{"compound": "beta-Ge3N4", "space_group": "P63/m", "system": "-3.6% biaxial strain in the (0001) plane", "method": "GGA-PBEsol", "theoretical band-gap energy [eV]": 2.49}
{"compound": "ordered AlP0.5As0.5", "space_group": "P3m1, #156", "system": "uniaxially strained by -3% along [0001], zero transverse strain", "method": "GW (G₀W₀@PBE)", "theoretical lowest direct band-gap energy E_dir [eV]": 2.621}
{"compound": "AlCu2Ni", "space_group": "F-43m, #216", "method": "GGA-PBE", "electronic DOS in a window of about ±0.2 eV centered on the Fermi energy [states/eV per atom]": 0.413, "⟨v_F⟩ [10⁵ m/s]": 7.959, "ħω_p (directional average) [eV]": 7.682, "orientation-averaged ρλ product [10⁻¹⁶ Ω m²]": 6.868, "Hill-averaged shear modulus G_H [GPa]": 36.64, "Young's modulus E in the Hill approximation [GPa]": 101.5}
{"compound": "NbTaSe2S2I4", "system": "freestanding sheet, uniaxial strain of +3% in the sheet plane, transverse to the shortest primitive vector", "method": "GGA-PBEsol", "E_vac − E_CBM [eV]": 3.75}
{"compound": "Hf2ScKO6", "space_group": "Amm2, #38", "method": "HSE06", "theoretical lowest direct band-gap energy E_dir [eV]": 5.506}
{"compound": "SiO2", "space_group": "Ima2, #46", "system": "+1.5% isotropic strain within the (001) plane", "method": "GGA-PBEsol", "conduction-band effective mass [m0]": 0.60, "experimental value": "SiO2 (amorphous): electron mass 0.5 m_e (film, tunnelling effective mass, thermally grown thin oxide, Fowler-Nordheim tunnelling)"}
{"compound": "Sn4Pb2S3Se3", "space_group": "Pm, #6", "system": "under uniaxial strain of -0.5% in the [001] direction", "method": "GGA-PBE", "maximum first-shell S–neighbour separation r_max [Å]": 3.179}
{"compound": "GaIn3Te2Se2", "space_group": "P3m1, #156", "system": "+1.5% isotropic strain within the (0001) plane", "method": "PET-OMAD-S+D3(BJ) (machine-learned potential)", "volume per atom [Å3/atom]": 29.3}
{"compound": "VGaC2", "space_group": "P3m1, #156", "method": "LDA", "electronic DOS in a window of about ±0.2 eV centered on the Fermi energy [states/eV per atom]": 0.276}
{"compound": "Zr2Pb3Se7", "space_group": "I4/mmm, #139", "system": "lattice fixed to that of Pb3Zr2Te7", "method": "GGA-PBEsol", "theoretical band-gap energy [eV]": 0.15}
{"compound": "Ag2BiPS4", "space_group": "C2/m", "method": "GGA-PBEsol", "heat of formation [eV per atom]": -0.09}
{"compound": "Pd3Ag3Sb2", "space_group": "I-4m2, #119", "method": "GGA-PBE", "remark": "doubtful: it includes the strain energy of another functional's geometry", "heat of formation [eV per atom]": -0.12}